First-principles data

Co3CuAl4 in P4/mmm, under uniaxial strain of -1.2% in the [100] direction by OFR2 => density of states within about 0.2 eV of the Fermi energy 0.373 states/eV per atom
Hf4CrN5 in R-3m by BEEF-vdW => density of states within about 0.2 eV of the Fermi energy 0.304 states/eV per atom, electron spin polarization in an energy window around EF -22.41 %, maximum site-projected spin moment 2.056 Bohr magnetons
Sc5HfMn4 in P4/mmm by r2SCAN+rVV10 => heat of formation 0.0 eV/atom
InCdGaF6 in P312 by HSE06 (remark: doubtful: it includes the strain energy of another functional's geometry) => heat of formation -2.4 eV/atom
CdBH5 in C2/c, under biaxial strain of -1% in the (001) plane by r2SCAN => cell volume per atom 10 A^3/atom
Ta7Pt6 in R-3m by EAM (force field) => cell volume per atom 17 A^3/atom
Ba2TiSnO6 in P4/mmm, under uniaxial strain of -0.75% in the [001] direction by rigid-ion Morse (force field) => total energy per atom referenced to zero strain 0.435 meV per atom, stress along the uniaxial loading direction (positive for tension) -1.399 GPa
Li2TeCl6 in P-31m by HSE06+D3 => computed electronic band gap 3.6 eV